Computed values

## (Hf_WV_S) pair in suspended monolayer 2H-WS2
hybrid DFT (HSE06) results
remark: depends on the cell's size; such values missed their lab check
ε(1+/0) − Ev: -0.15 eV
Ec − ε(1+/0): 2.51 eV
Fermi-level position of the +1/0 charge-state transition, with the vacuum level as zero: -6.26 eV

## O2-for-Te substitution in a suspended 2H-MoTe2 monolayer
r2SCAN+rVV10 results
remark: such values missed their lab check
ε(1+/0) − Ev: -0.21 eV
Ec − ε(1+/0): 1.38 eV
Fermi-level position of the +1/0 charge-state transition, with the vacuum level as zero: -5.29 eV
ε(0/1-) − Ev: 1.24 eV
Ec − ε(0/1-): -0.07 eV
Fermi-level position of the 0/-1 charge-state transition, with the vacuum level as zero: -3.83 eV